First-principles data

- NaYMnBr6 (P-31c, trigonal): r2SCAN+U+rVV10 mean spins with what they induce (Mn) 5 μB
- Co(VO)2(PO4)2·4H2O (P-1): r2SCAN+U mean spins with what they induce (Co) 3 μB, mean spins with what they induce (V) 1 μB
- beta-ReCl4 (P2/c): r2SCAN+rVV10 mean spins with what they induce (Re) 2 μB
- VNiPt4 (Cmmm, orthorhombic): r²SCAN mean spins with what they induce (Ni) 0.99 μB
- Cs3MoBr6 (P21/c, monoclinic): r2SCAN+U+rVV10 mean spins with what they induce (Mo) 3 μB
- Y2MgFe2 (Cmmm, orthorhombic): r²SCAN mean spins with what they induce (Fe) 2.01 μB
- orthorhombic holmium manganite: r2SCAN+U mean spins with what they induce (Mn) 4 μB
- palladium metaarsenate (PdAs2O6) (P-31m, trigonal): r²SCAN mean spins with what they induce (Pd) 2 μB
- Hg2ReF6 (P-31m, trigonal): r²SCAN mean spins with what they induce (Re) 1.69 μB
- Sr2FeRhO6 (R-3): r²SCAN mean spins with what they induce (Fe) 6.95 μB
- FeCrV4O12 (C2, monoclinic): r2SCAN+U mean spins with what they induce (Fe) 5 μB, mean spins with what they induce (Cr) 3 μB
- NbV2Pt (P42/mmc, tetragonal): r²SCAN (remark: With all its spins parallel, the crystal lies 61 meV per spin above this order in r2SCAN, which is far less than in the model. So its spins don't follow the model, and none of these values can be relied on) mean spins with what they induce (V) 1.29 μB
- VNiIr2 (R-3m, rhombohedral): r²SCAN mean spins with what they induce (Ni) 0.22 μB
- barium monoferrite (BaFe2O4) (P6322, hexagonal): r²SCAN mean spins with what they induce (Fe) 4.54 μB
- ScMnAl5 (P4/mmm, tetragonal): r²SCAN (remark: With all its spins parallel, the crystal lies 12 meV per spin above this order in r2SCAN, which is far less than in the model. So its spins don't follow the model, and none of these values can be relied on) mean spins with what they induce (Mn) 2.36 μB
- Y2CoPt (Amm2, orthorhombic): r²SCAN mean spins with what they induce (Co) 0.96 μB
- Tl6RuO6 (R-3, rhombohedral): r²SCAN mean spins with what they induce (Ru) 1.98 μB
- ScTi2Ga2 (P4/mbm, tetragonal): r²SCAN (remark: With all its spins parallel, the crystal lies 39 meV per spin above this order in r2SCAN, which is far more than in the model. So its spins don't follow the model, and none of these values can be relied on) mean spins with what they induce (Ti) 2.74 μB
- (ClO2)RuF6 (P2/c): r2SCAN+rVV10 mean spins with what they induce (Ru) 3 μB
- In2AlCrS6 (C2/c): r²SCAN mean spins with what they induce (Cr) 3 μB
- CaV2Ir2 (I4/mmm, tetragonal): r²SCAN (remark: With all its spins parallel, the crystal lies 22 meV per spin above this order in r2SCAN, which is far less than in the model. So its spins don't follow the model, and none of these values can be relied on) mean spins with what they induce (V) 0.94 μB
- Ti2PtZn2 (I4/mmm, tetragonal): r²SCAN mean spins with what they induce (Ti) 0.91 μB
- potassium nickel phosphate (KNiPO4) (Pna21, orthorhombic): r2SCAN+U mean spins with what they induce (Ni) 2 μB
- CrMoS4 (P-6m2): r²SCAN mean spins with what they induce (Cr) 1.22 μB